Calculated properties

According to DFT (PBEsol), 6.25 cat.% Sr-doped monoclinic (P21/c) HfO2 with charge-compensating vacancies on 3.12% of the oxygen sites and the dopants filling consecutive cation planes perpendicular to the c axis of the polar phase (no external stress, supercell composition Hf30Sr2O62) (remark: not checked against measurements) has a tr(ε∞)/3 of 4.83. According to DFT (r2SCAN), an In atom (bonded to 5 O and 1 H; to 6 O without the defect; 2.02 Å from the defect) at an O vacancy holding two H (charge 0; as two H on metals; the missing O was bonded to 3 In and 1 Zn; nearest metals Zn at 1.9 Å, In at 2.1 Å, In at 2.2 Å, In at 2.7 Å and Zn at 3.2 Å) in indium zinc oxide (amorphous, 1 In per 1 Zn) (remark: such values missed their lab check, which had only other elements; a learned potential made the glass) has a C_Q (e²qQ/h) of ¹¹⁵In of -140 MHz and a quadrupolar asymmetry of 0.37. According to r²SCAN ΔSCF on r²SCAN+rVV10 geometries, a Si atom (bonded to 4 C) of intact adsorbed SiMe4 on Ru(0001)-(2×2) with 0.25 ML of O in hcp sites (coverage 0.99 × 10¹⁴ cm⁻²) (remark: its lab check passed, but had no case like this; the hole is probably overscreened in this small cell) has a BE(Si 2p3/2) relative to the Fermi edge with single-line experimental calibration of 99.98 eV. At the r²SCAN with spin–orbit coupling level, Lu4Ni13C4 [Cmmm] (geometry optimized at the r²SCAN level, axis convention c < a < b) shows a Sharvin conductance per unit area through the (111) plane of 0.274 ×10¹⁵ S/m². According to hybrid DFT (HSE06), hydrogen interstitial near the interface of nitrided SiO2 on polar 4H-SiC surfaces (1.2 Å into the amorphous SiO2 from interface 2, the C face, (000-1), of 4H-SiC against nitrided SiO2, bonded to 1 N at charge +1, bonded to 1 O at charge -1) (remark: one site in one model; the H stays a proton, with its electrons on the stack's own atoms; its depth differs with its charge; this method missed its lab check; includes rebonding) has a mass-weighted structural difference between the equilibrium geometries in charge states +1 and -1 of 7.6 amu^½ Å. According to ωB97M-V/C-PCM//B3LYP-D4, the aqueous cleavage of the Ge-Ge bond of Ge(GeH3)2F-GeH3 (a cluster model of germanium) by HF (3 further explicit waters, etchant at 1 mol/L, direct path with no adduct) (remark: this method missed its lab check; ωB97M-V's barriers for Ge and SiGe are far above those from measured etch rates) has a ΔG‡ at 25 °C (maximum rise in G from the reactants or any prior minimum) of 166.5 kJ mol⁻¹ and a log10 k (Eyring, per bond, k in s⁻¹, 25 °C, 1 M etchant) of -16.4. According to DFT (r2SCAN), an O atom (bonded to 1 In and 2 Ga at 1.82 to 2.15 Å) in underdense amorphous InGaZnO4 of density 5.24 g/cm³ (defect-free, melt-quenched sample 6) (remark: such values missed their lab check; a learned potential made the glass) has an electric quadrupole coupling constant C_Q of the O-17 nucleus of 5.52 MHz and a quadrupolar asymmetry of 0.30. According to ωB97X-D3(BJ), gaseous RuS2 (name: ruthenium disulfide) (remark: a ground state's spin is unsure) has a q_Hirshfeld(Ru) of 0.33 e, a per-atom S Hirshfeld charge of -0.17 e, an integrated spin density on the Ru atom (Hirshfeld partitioning) of 1.47 and a Hirshfeld spin population on each S atom of 0.27.